When Ca4LiSn2 [R-3m] is calculated with DFT-PBEsol, the N(E) within ~0.2 eV of EF is 0.472 states/eV per atom.
When Zr4NbN5 [R-3m] is calculated with rMS-RPBEl, the N(E) within ~0.2 eV of EF is 0.324 states/eV per atom.
When Cu2Ge3 [P63/mmc] is calculated with DFT (r2SCAN), the N(E) within ~0.2 eV of EF is 0.359 states/eV per atom.
We ran hybrid DFT (HSE06) on HfPdCu [I4mm] (-0.5% biaxial strain in the (110) plane) and found that its N(E) within ~0.2 eV of EF is 0.284 states/eV per atom, its average band velocity magnitude at EF is 6.573 10⁵ m/s, its elastic strain energy is 0.877 meV/atom and its ⟨σ∥⟩ (tension positive) is -1.806 GPa.
We ran DFT-PBEsol on PtRhCo8 [P4/m] and found that its N(E) within ~0.2 eV of EF is 1.188 states/eV per atom, its spin polarization around the Fermi energy is -61.67 % and its largest on-site spin moment is 1.693 μB.
We ran r²SCAN-L on LaGaAsBi [C2221] (on the lattice of LaGaSbBi) (remark: doubtful) and found that its N(E) within ~0.2 eV of EF is 0.065 states/eV per atom.
We ran DFT (r2SCAN) on rock-salt TaC [Fm-3m] and found that its N(E) within ~0.2 eV of EF is 0.301 states/eV per atom, its average band velocity magnitude at EF is 9.940 10⁵ m/s, its Voigt–Reuss–Hill shear modulus is 231.5 GPa, its E_Hill is 566.4 GPa, its elastic constant C11 is 745.5 GPa and its elastic constant C12 is 138.8 GPa. Measurements on it find a shear modulus of 221 GPa, a Young's modulus of 560 GPa, a C11 of 595 GPa (B1, single crystal, ultrasonics) and a C12 of 150 GPa (B1, single crystal, neutron data).
When Hf4TiMo [Amm2] (at 2 GPa) is calculated with OFR2, the N(E) within ~0.2 eV of EF is 1.144 states/eV per atom.
We ran rev-vdW-DF2 on ZrNbSe4 [P2/m] (-3% uniaxial strain along [001]) and found that its N(E) within ~0.2 eV of EF is 0.451 states/eV per atom, its elastic strain energy is 7.466 meV/atom and its uniaxial stress (+ tensile, − compressive) is -3.359 GPa.
We ran HSEsol on ZrTaNb6 [Amm2] and found that its N(E) within ~0.2 eV of EF is 1.099 states/eV per atom.
We ran hybrid DFT (HSE06) on Lu4AsTe3 [Cmmm] (at 1.5 GPa) and found that its N(E) within ~0.2 eV of EF is 0.313 states/eV per atom.
We ran DFT (r2SCAN) on CaYAg2Ga4 [Amm2] (-4.5% uniaxial strain along [100]) and found that its N(E) within ~0.2 eV of EF is 0.273 states/eV per atom, its elastic strain energy is 14.47 meV/atom and its uniaxial stress (+ tensile, − compressive) is -5.132 GPa.
We ran DFT (r2SCAN) on Co4AuSn5 [P4/mmm] and found that its N(E) within ~0.2 eV of EF is 0.530 states/eV per atom, its spin polarization around the Fermi energy is -13.11 % and its largest on-site spin moment is 1.008 μB.
We ran PBEsol+SOC on YMnC [P42/mmc] (remark: not the ground state) and found that its N(E) within ~0.2 eV of EF is 0.883 states/eV per atom, its largest on-site spin moment is 2.554 μB and its highest atom-resolved orbital moment mL in absolute value is 0.014 μB.
When BaLa2O2 [I4/mmm] (+3% biaxial strain in the (110) plane) is calculated with rSCAN (remark: doubtful: the average over energy may be far from the value at the Fermi level itself, and can even change the other way), the N(E) within ~0.2 eV of EF is 0.896 states/eV per atom.
We ran WC on Sc2Zn5Ga [Amm2] and found that its N(E) within ~0.2 eV of EF is 0.464 states/eV per atom.
When Sr2Au3AlGe4 [P-4m2] (+0.8% uniaxial strain along [001]) is calculated with DFT-PBEsol, the N(E) within ~0.2 eV of EF is 0.303 states/eV per atom, the elastic strain energy is 0.220 meV/atom and the uniaxial stress (+ tensile, − compressive) is 0.405 GPa.
When Mg2CoSn [P63/mmc] (+1% biaxial strain in the (0001) plane, other dimensions held) is calculated with DFT (LDA), the N(E) within ~0.2 eV of EF is 0.600 states/eV per atom.
We ran DFT-PBEsol on FePdSb [P4/nmm] and found that its N(E) within ~0.2 eV of EF is 0.776 states/eV per atom and its largest on-site spin moment is 2.399 μB.
When V5S4 [I4/m] (+1.2% biaxial strain in the (100) plane) is calculated with DFT-PBEsol, the N(E) within ~0.2 eV of EF is 0.644 states/eV per atom, the elastic strain energy is 2.648 meV/atom and the ⟨σ∥⟩ (tension positive) is 2.721 GPa.
When Mn3Ge [Pm-3m] (-1.5% uniaxial strain along [001]) is calculated with WC, the N(E) within ~0.2 eV of EF is 1.123 states/eV per atom, the average band velocity magnitude at EF is 1.870 10⁵ m/s, the spin polarization around the Fermi energy is 62.55 %, the largest on-site spin moment is 1.647 μB, the spin-orbit-induced magnetic anisotropy energy (positive for an easy axis) is 0.036 meV/atom and the volumetric magnetocrystalline anisotropy Kmc (positive for easy axis, negative for easy plane) is 0.496 MJ/m³. When unstrained Mn3Ge (D0_22, I4/mmm) is measured, the magnetic anisotropy constant is 0.91 MJ/m³ (298 K). When unstrained Mn3Ge (hexagonal, P63/mmc) is measured, the ordered moment is 2 μB (for Mn, neutron diffraction).
We ran DFT-PBEsol on SnSbSe2 [P21/m] (-0.5% biaxial strain in the (001) plane) and found that its N(E) within ~0.2 eV of EF is 0.179 states/eV per atom, its elastic strain energy is 0.211 meV/atom and its ⟨σ∥⟩ (tension positive) is -0.220 GPa.
When In4AlN3As2 [Cm] (on the lattice of In4AlN3P2) is calculated with DFT (r2SCAN), the N(E) within ~0.2 eV of EF is 0.054 states/eV per atom.
We ran r²SCAN-L on PtNi4Zn [Cmmm] (spins alternating (001) planes) and found that its N(E) within ~0.2 eV of EF is 1.599 states/eV per atom and its largest on-site spin moment is 0.000 μB.